Calculated properties

DFT-HSE06 run on Al in place of Ga with additional F near the interface of amorphous SiO₂ atop amorphous InGaZnO₄ in model 2, depth in a-InGaZnO₄ = 6.4 Å, relative to interface 1 (remark: one site in one model; the passivant doesn't stay bonded at the defect; includes a wider rearrangement of the stack; its depth differs with its charge; this method missed its lab check) finished: thermodynamic charge-state transition energy (+2/-1) measured from the valence band top of amorphous InGaZnO₄ = 1.36 eV, thermodynamic charge-state transition energy (+1/-1) measured from the valence band top of amorphous InGaZnO₄ = 1.35 eV